First-principles data

Compound  Case  Functional  Remark  Result
indium zinc oxide (amorphous, 1 In per 5 Zn)  Zn atom (bonded to 4 O; 2.62 Å from the defect) at interstitial H (charge +1; as a hydroxyl; nearest metals Zn at 2.4 Å, Zn at 2.5 Å, Zn at 2.5 Å, Zn at 2.6 Å and In at 2.7 Å)  HSE06 on r2SCAN geometries  such values missed their lab check; a learned potential made the glass  ⁶⁷Zn quadrupolar coupling constant C_Q 30.8 MHz
indium zinc oxide (amorphous, 1 In per 2 Zn)  Zn atom (bonded to 5 O at 1.96 to 2.35 Å), defect-free, quenched sample 4  HSE06 on r2SCAN geometries  such values missed their lab check; a learned potential made the glass; the sign means little, as η is near 1  ⁶⁷Zn quadrupolar coupling constant C_Q -16.1 MHz
a-InGaZnO (In:Ga:Zn = 2:1:3)  Zn atom (bonded to 4 O; 2.68 Å from the defect) at interstitial H (charge -1; as a hydroxyl; nearest metals Zn at 2.4 Å, Ga at 2.4 Å, Zn at 2.4 Å, Zn at 2.7 Å and Ga at 3.1 Å)  DFT (r2SCAN)  such values missed their lab check; a learned potential made the glass; it may ionize in a larger cell; metals trap two of the electrons, and in HSE06 such forms are almost never as stable as charge +1  ⁶⁷Zn quadrupolar coupling constant C_Q -12.9 MHz; electric-field-gradient (EFG) asymmetry η 0.43
amorphous Ga-Zn oxide (Ga:Zn = 1:5)  Zn atom (bonded to 4 O at 1.89 to 2.11 Å) (the 3rd highest in coupling of 3 such), defect-free, quenched sample 3  HSE06 on r2SCAN geometries  such values missed their lab check; a learned potential made the glass  ⁶⁷Zn quadrupolar coupling constant C_Q -29.9 MHz
amorphous Ga-Zn oxide (Ga:Zn = 1:2)  Zn atom (bonded to 4 O; 3.20 Å from the defect) at an O vacancy (charge +2; the missing O was bonded to 2 Ga and 2 Zn; nearest metals Zn at 2.1 Å, Ga at 2.5 Å, Ga at 2.6 Å, Ga at 2.6 Å and Zn at 2.7 Å)  LAK on r2SCAN geometries  such values missed their lab check; a learned potential made the glass  ⁶⁷Zn quadrupolar coupling constant C_Q 15.9 MHz